## BaHOI [#186]
MACE-MPA-0 (machine-learned potential) results
modulus of rigidity (Hill average): 5.62 GPa
VRH Young's modulus: 15.67 GPa
elastic stiffness coefficient c11: 38.08 GPa
elastic stiffness coefficient c12: 22.81 GPa
elastic stiffness coefficient c13: 11.87 GPa
elastic stiffness coefficient c33: 50.83 GPa

## CoZnSi [#11]
SevenNet-0 (machine-learned potential) results
modulus of rigidity (Hill average): 36.22 GPa
VRH Young's modulus: 98.11 GPa
Poisson's ratio (Voigt–Reuss–Hill average): 0.354
aggregate compressional wave velocity VP: 5.084 km/s
S-wave velocity of the polycrystalline material: 2.415 km/s
Debye characteristic temperature from elastic data: 339.0 K

## LaAgGaIn [#216]
PBEsol results
modulus of rigidity (Hill average): 19.61 GPa
VRH Young's modulus: 53.79 GPa
elastic stiffness coefficient c11: 97.02 GPa
elastic stiffness coefficient c12: 56.36 GPa
elastic stiffness coefficient c44: 19.14 GPa
Poisson's ratio (Voigt–Reuss–Hill average): 0.372

## CaMg₅Se₆ [#8]
PBEsol results
modulus of rigidity (Hill average): 11.62 GPa
VRH Young's modulus: 32.07 GPa
highest zone-center phonon frequency of the computed cell: 292.1 cm^-1
MgSe–CaSe mixing energy (F-43m endmembers as reference): 12.97 meV/atom
Poisson's ratio (Voigt–Reuss–Hill average): 0.380
aggregate compressional wave velocity VP: 4.332 km/s

## Cd₆S₂Se₃Te [#156]
PET-OMat-S (machine-learned potential) results
modulus of rigidity (Hill average): 14.97 GPa
VRH Young's modulus: 40.42 GPa
elastic stiffness coefficient c11: 66.42 GPa
elastic stiffness coefficient c12: 36.82 GPa
elastic stiffness coefficient c13: 30.91 GPa
elastic stiffness coefficient c33: 74.86 GPa

## La2Pd2SnAs [P-6m2]
PET-OMAD-S (machine-learned potential) results
modulus of rigidity (Hill average): 19.04 GPa
VRH Young's modulus: 52.93 GPa
elastic stiffness coefficient c11: 135.4 GPa
elastic stiffness coefficient c12: 109.3 GPa
elastic stiffness coefficient c13: 63.42 GPa
elastic stiffness coefficient c33: 71.16 GPa

## Ta₄VC₂N₃ [#156]
SevenNet-0 (machine-learned potential) results
modulus of rigidity (Hill average): 82.20 GPa
VRH Young's modulus: 224.2 GPa
elastic stiffness coefficient c11: 421.9 GPa
elastic stiffness coefficient c12: 175.1 GPa
elastic stiffness coefficient c13: 177.4 GPa
elastic stiffness coefficient c33: 582.1 GPa

## Ca4ZnSe5 [R-3m]
MACE-MPA-0 (machine-learned potential) results
modulus of rigidity (Hill average): 14.12 GPa
VRH Young's modulus: 38.73 GPa
elastic stiffness coefficient c11: 70.59 GPa
elastic stiffness coefficient c12: 46.46 GPa
elastic stiffness coefficient c13: 31.90 GPa
elastic stiffness coefficient c33: 90.05 GPa